formula, symmetry, case, theory, remark, ¹⁷O isotropic hyperfine coupling constant [MHz], ¹⁷O dipolar hyperfine coupling T (A∥ = a_iso + 2T) [MHz]
o-hafnia, "Pca21, #29", "nitrogen–aluminum complex (N_O–Al_Hf), charge -1, spin 1/2, on the O site with 3 Hf at a mean 2.10 Å, about C1 symmetry, nucleus: O with 4 Hf at 2.12 to 2.27 Å, 2.91 Å from the atom with the most spin", r²SCAN on HSE06 geometries, the electron may be partly the host's own; in a test radical the isotropic part was over 25% off the all-electron value, -6.90, -3.49